{"formula": "otherwise H-saturated Si(110) surface", "case": "band of the scissor of SiH2 bonded to Ge and Si (one mode per cell) at the reacting site after the step Si2H6(g) → Si2H5* + H* (at two bonded surface atoms (bare Ge and bare Ge)), 1.3 nm² surface cell", "xc": "r2SCAN+rVV10", "remark": "not checked against measurements; this method's intensities are noisy on Si and Ge, and weak ones by twofold or more; the product may have lower forms", "IR intensity per cell from the dynamic dipole normal to the surface [km/mol]": 8.3}
{"formula": "OH-terminated amorphous SiO2 (4.1 OH nm⁻²)", "case": "band of the symmetric N-C stretch of CH3 bonded to N (mixed with the rock of CH3 bonded to N; one mode per cell) at the reacting site after the step O-H* + SiMe3(NMe2) → O-SiMe2(NMe2)* + CH4, 1.5 nm² surface cell", "xc": "DFT-PBEsol", "remark": "not checked against measurements; one small patch, and a learned potential made the glass; the product may have lower forms", "IR intensity per cell from the dynamic dipole normal to the surface [km/mol]": 7.4}